Simulation summary

r2SCAN+U predicts that nickel orthogermanate (Ni$_{2}$GeO$_{4}$) (Imma) has a formation energy of -1.57 eV/atom.
r2SCAN+U predicts that PtTi$_{4}$O$_{10}$ (I4$_{1}$/a) has a formation energy of -2.71 eV/atom.
r2SCAN+rVV10 predicts that Pb$_{3}$Ti$_{2}$W$_{2}$O$_{13}$ (Fmm2) has a formation energy of -2.33 eV/atom.
HSE06 predicts that K6Si2H5S4F (P1) has a formation energy of -0.99 eV/atom.
r2SCAN gives Li3Mg2Be2Al3S10 (P21) a formation energy of -1.44 eV/atom.
r2SCAN+rVV10 predicts that Cd$_{14}$SnSe$_{16}$ (Pma2) has a formation energy of -0.69 eV/atom.
r2SCAN+rVV10 gives CdBe2S3 (Cmc21) a formation energy of -1.06 eV/atom.
r2SCAN gives LiNiAlI$_{6}$ (R3) a formation energy of -0.74 eV/atom.
r2SCAN+rVV10 gives Ca$_{2}$GeS$_{3}$ (P-3m1) a formation energy of -1.67 eV/atom.
HSE06 predicts that Au2MoO4 (I41/amd) has a formation energy of -0.99 eV/atom.
r2SCAN+rVV10 gives Ca$_{4}$Th$_{3}$Sn$_{2}$As$_{8}$ (R-3m) a formation energy of -1.30 eV/atom.
r2SCAN gives G-phase Mg$_{6}$Ni$_{16}$Si$_{7}$ a formation energy of -0.53 eV/atom.
r2SCAN predicts that Ca$_{5}$Ag$_{2}$N$_{4}$ (P4/ncc) has a formation energy of -0.69 eV/atom.
r2SCAN predicts that Ca4SmAsS4 (I4/m) has a formation energy of -2.28 eV/atom.
r2SCAN gives CaNi$_{4}$B (P6/mmm) a formation energy of -0.28 eV/atom.
r2SCAN+rVV10 predicts that K3Au3Br8 (C2/c) has a formation energy of -0.97 eV/atom.
HSEsol predicts that CsNa$_{2}$Ba$_{2}$H$_{7}$ (I4/mmm) has a formation energy of -0.42 eV/atom.
r2SCAN gives Y3Cu5 (P-62m) a formation energy of -0.16 eV/atom.
r2SCAN+U predicts that GaTiO$_{3}$ (P1) has a formation energy of -2.63 eV/atom.
HSE06 predicts that La$_{7}$ScTi$_{8}$Sb$_{8}$O$_{48}$ (P312) has a formation energy of -2.68 eV/atom.
r2SCAN gives In7GeCAs7S32 (P1) a formation energy of -0.25 eV/atom.
r2SCAN+rVV10 predicts that CsSc16Te20 (P-6m2) has a formation energy of -1.40 eV/atom.
r2SCANh gives Al$_{4}$Si$_{3}$O$_{12}$ (Cmcm) a formation energy of -3.11 eV/atom.
HSE06 gives Mg$_{2}$RhSnSbO$_{8}$ (C2) a formation energy of -1.82 eV/atom.
r2SCAN+rVV10 predicts that CsCuTeS$_{7}$ (P-1) has a formation energy of -0.27 eV/atom.
HSE06 predicts that ZrSe2 (I41/amd) has a formation energy of -1.39 eV/atom.
r2SCAN predicts that La$_{3}$Nd$_{4}$Al$_{8}$ThO$_{24}$ (R32) has a formation energy of -3.56 eV/atom.
r2SCAN gives Ba$_{2}$Ag$_{2}$NiO$_{2}$Se$_{2}$ (I4/mmm) a formation energy of -1.47 eV/atom.
r2SCAN+U gives ZnAlCrO$_{4}$ (Imma) a formation energy of -2.62 eV/atom.
r2SCAN gives CuSc$_{5}$S$_{8}$ (F-43m) a formation energy of -1.96 eV/atom.
r2SCAN+rVV10 gives NiB$_{36}$N$_{36}$ (C2/m) a formation energy of -1.35 eV/atom.
r2SCAN gives Y$_{2}$BiO$_{2}$ (Cmce) a formation energy of -2.94 eV/atom.